Computed values

HSEsol run on MoSeTe (P63mc), two-dimensional structure, 2 layers finished: theoretical direct gap Eg,dir = 1.305 eV